Computed values

Formula, Space group, Case, Theory, Remark, Result
Y₈As₄P₃S, No. 166, -, OFR2, -, density of states within about 0.4 eV of the Fermi energy 0.169 states/eV per atom
La-Ir-Zn compound LaIr₄Zn₈, No. 12, "Hg dopant on a Zn site (next to 4 Ir and 6 Zn), sublattice concentration 1/16", vdW-DF-C09, -, density of states within about 0.4 eV of the Fermi energy 0.412 states/eV per atom
Rh-Pt-Al compound Rh₄PtAl₅, No. 123, "neutral Al monovacancy (site 2 of 3), 40-atom supercell", hybrid DFT (HSE06), -, density of states within about 0.4 eV of the Fermi energy 0.237 states/eV per atom
Ni7PdPt8, C2/m, far pair, DFT (r2SCAN), -, density of states within about 0.4 eV of the Fermi energy 0.986 states/eV per atom; spin polarization around the Fermi energy -52.29 %; total magnetization of the cell 19.61 Bohr magnetons; highest spin moment of any atom 1.030 Bohr magnetons; pair interaction energy (negative = attractive) -0.009 eV
TiCr2, Fd-3m, "Y substituting for Cr, 1 in 16", DFT (r2SCAN), -, density of states within about 0.4 eV of the Fermi energy 0.769 states/eV per atom
NbAu2, P6/mmm, "In substituting for Au, 1 in 18", optB88-vdW, -, density of states within about 0.4 eV of the Fermi energy 0.586 states/eV per atom
tantalum chromium gallium carbide TaCrGaC, No. 187, "neutral Cr monovacancy, 32-atom supercell", hybrid DFT (HSE06), -, density of states within about 0.4 eV of the Fermi energy 0.268 states/eV per atom; spin polarization around the Fermi energy 29.52 %; total magnetization of the cell 13.38 Bohr magnetons; highest spin moment of any atom 2.339 Bohr magnetons
zirconium titanium tantalum silicide ZrTiTa₂Si₈, No. 38, "neutral Si on the Ta site, 36-atom supercell", r2SCAN+SOC, -, density of states within about 0.4 eV of the Fermi energy 0.351 states/eV per atom
Zr3NO, R-3, "neutral Zr vacancy, 30-atom cell", hybrid DFT (HSE06), -, density of states within about 0.4 eV of the Fermi energy 0.354 states/eV per atom
titanium germanide Ti₂Ge, No. 129, "Mn dopant on a Ti site (5-fold site), sublattice concentration 1/16", HISS, doubtful: the cell isn't fully relaxed, density of states within about 0.4 eV of the Fermi energy 0.260 states/eV per atom; spin polarization around the Fermi energy -11.79 %; total magnetization of the cell 6.933 Bohr magnetons; highest spin moment of any atom 4.362 Bohr magnetons
barium tantalum tin oxide Ba₃TaSn₂O₉, No. 123, "F dopant on an O site (site 4 of 4), sublattice concentration 1/18", hybrid DFT (HSE06), -, density of states within about 0.4 eV of the Fermi energy 0.080 states/eV per atom
Fe3CoSi4, R3, "neutral C interstitial, 32-atom cell", AM05, -, density of states within about 0.4 eV of the Fermi energy 0.698 states/eV per atom; spin polarization around the Fermi energy -13.81 %; total magnetization of the cell 6.122 Bohr magnetons; highest spin moment of any atom 0.496 Bohr magnetons